Formula & Space group & Case & Method & Remark & Result \\
\hline
Mo(110)-(2×1)-O (θ = 1/2, 3-fold hollow sites) & - & - & PBEsol on r2SCAN+rVV10 geometries & - & work function 5.2 eV \\
amorphous InGaZnO4 with 6.9 OH per nm² & - & Hf atom (in C6H18HfN3; bonded to 3 N, and to 2 O of the surface) of the adsorbed product of the step O-H* + Hf(NMe2)4 → O-Hf(NMe2)3* + HNMe2, coverage 0.86 per nm² & r2SCAN ΔSCF on r2SCAN+rVV10 geometries & not checked against measurements; one small patch, and a learned potential made the glass; the surface is metastable, as it has a lower form; the product may have lower forms; less sure for a transition metal in a compound & core-level Hf 4f7/2 binding-energy shift (relative to Hf bonded to 4 N in gaseous Hf(NMe2)4) 0.07 eV; initial-state part of the Hf 4f7/2 shift (relative to Hf bonded to 4 N in gaseous Hf(NMe2)4) 0.79 eV; final-state (screening) part of the Hf 4f7/2 shift (relative to Hf bonded to 4 N in gaseous Hf(NMe2)4) -0.72 eV \\
reaction Mo(N(CH3)2)4* → Mo(N(CH3)2)3* + N(CH3)2* on Si-terminated tetragonal MoSi2(112) & - & - & harmonic transition-state theory on RPBE//rev-vdW-DF2 & the path may rise further; the barrier may be too low, as DFT didn't follow the whole path; only an estimate, as no saddle converged & log10 of the backward rate constant in s⁻¹ (300 °C, per site at unit coverages) -20.3; log10 of the reaction probability per collision from the gas (300 °C) -16.4 \\
Ta at the Σ5 (210)[001] symmetric tilt grain boundary in fcc Rh & - & substituting for Rh, 1.24 solute atoms per nm² & LAK + Landauer transport & the same calculation in r2SCAN missed its lab check on pure metals' clean boundaries; may not be converged & specific resistance added to the clean boundary's 0.060 fΩ m²; specific resistance 0.362 fΩ m²; mean electron reflection probability 46.2 %; Landauer conductance per area 1.278 ×10¹⁵ S/m² \\
gas-phase reaction RuOF → RuO + F & - & - & a collision-limit estimate on ωB97M-V//PBE0-D3(BJ) with Lindemann falloff & not checked against measurements; a ground state's spin is unsure; spin-orbit coupling is treated only roughly; the products need a change of spin & log10 of an upper bound on the rate constant in s⁻¹ (300 °C, in 100 Pa of N2) -32.6 \\
planar-constrained hexagonal h-AlN with 25% of the cations replaced by Mg and 25% by Si & - & stress-free, one quasi-random Al24Mg12Si12N48 cell & DFT (LDA) & not checked against measurements & lattice constant a 3.294 Å; lattice constant c 4.119 Å \\
beta-Ga2O3 & C2/m & Hg on Ga's site, on the Ga site with 6 O neighbours at a mean 2.00 Å, net spin 1 μB at charge 0 and 0 μB at charge -1 & DFT-r2SCAN & such energies were too low in their lab check & vertical emission energy if radiative (electron capture at charge 0) 1.11 eV; vertical photoionization energy (electron release from charge -1) 2.75 eV \\
wurtzite-structure Al0.75Sc0.25N containing 8.33 at.% zinc and 8.33 at.% zirconium relative to total cations & - & stress-free, one quasi-random Al28Sc12Zr4Zn4N48 cell & DFT (LDA) & - & static permittivity perpendicular to c (at fixed strain) 10.44; static permittivity along c (at fixed strain) 15.40 \\
Cu on a grain-boundary Al site in L12 Al3Sc (Σ11 symmetric tilt, plane (113), axis [1-10]) & - & most stable site, one solute atom per 1.11 nm² & DFT-r2SCAN & - & shortest Cu-Al distance from the solute 2.61 Å; shortest Cu-Sc distance from the solute 2.90 Å; Bader charge of the Cu solute -0.99 e; Voronoi volume of the Cu solute 16.6 Å³ \\
reaction 2 NiAl(s) + Al(CH3)3(g) → Ni2Al3(s) + 3/4 C(s) + 9/4 CH4(g) & - & - & rev-vdW-DF2 & this method missed its lab check, putting depositions too far uphill & electronic reaction energy -1.76 eV; reaction free energy with each gas at 1 bar (200 °C) -2.04 eV; reaction free energy with each gas at 1 bar (300 °C) -2.10 eV; reaction free energy with each gas at 1 bar (400 °C) -2.16 eV \\
amorphous In-Ga-Zn oxide (In:Ga:Zn = 4:2:3) & - & In atom (bonded to 4 O; to 5 O without the defect; 2.70 Å from the defect) at an O vacancy (charge 0; the missing O was bonded to 3 In and 1 Zn; nearest metals In at 1.7 Å, In at 2.1 Å, Zn at 2.4 Å, In at 2.7 Å and Zn at 3.1 Å) & LAK on r2SCAN geometries & such values missed their lab check, which had only other elements; a learned potential made the glass; it may ionize in a larger cell; the sign means little, as η is near 1 & quadrupole coupling C_Q of ¹¹⁵In -81 MHz \\
bare (100) face of TiN & - & reaction [C6H6N]* + Mo(C6H6)2 → [C6H6N]Mo(C6H6)* + C6H6 at a full inhibitor layer of aniline (bound by aniline → C6H6N* + ½ H2; 4.5 per nm²), 1.78 nm² cell, gas at 10 Pa & transition-state theory on optB88-vdW//r2SCAN+rVV10 & not checked against measurements; a structure isn't fully relaxed; from a constrained structure, not a true saddle; the final products' energy is unknown; with estimated vibrations & log10 of the net rate per site in s⁻¹, ignoring competing reactions (150 °C) -60.6; log10 of the net rate per site in s⁻¹, ignoring competing reactions (250 °C) -49.0; log10 of the net rate per site in s⁻¹, ignoring competing reactions (350 °C) -41.1 \\
h-boron nitride & - & vacancy–hydrogen complex (V_N–H_i), at the measured lattice, charge -1, C1 but nearly Cs symmetry, local vibrational mode: the only one, mainly a stretch of B-H & DFT-r2SCAN & - & harmonic wavenumber 2767 cm-1; harmonic wavenumber (D in place of the defect's H) 2042 cm-1; harmonic wavenumber (¹⁰B in place of ¹¹B at a B 1.17 Å from the defect's H) 2778 cm-1 \\
the reaction Ni(Cp)* → Ni* + (Cp)* on Al/Ni-terminated NiAl(110) precovered with 12.8 Al per nm² & - & 0.94 nm² cell & r2SCAN+rVV10//rev-vdW-DF2 & this method puts whole depositions too far uphill; the surface itself rearranges & reaction energy (each species adsorbed separately) -0.03 eV \\
reaction cyclo[C(C(C)(CH2))CCC(CH2)CHCH]* → cyclo[C(CC)CCC(CH2)CHCH]* + CH2* on Ru(10-15) & - & - & rev-vdW-DF2 & - & C-C distance in the transition state (breaking bond) 2.13 Å; magnitude of the transition state's imaginary frequency (rigid slab) 383 cm-1; net Bader charge on the adsorbate in the transition state -1.78 e; zero-point correction to the forward barrier -0.08 eV \\
near-interface Ge dangling-bond defect backed by one Ge and two O in GeO2 on Ge(001) (model 2) & - & 1.1 Å into the amorphous GeO2 from interface 1, total charge 0, reaction: Ge• + HF → Ge-F + H & r2SCAN+rVV10 & one path at one site in one model; a route with other bond changes is lower; an end point may not be fully relaxed; more than one step, with one saddle converged; not checked against measurements & reverse barrier 0.62 eV \\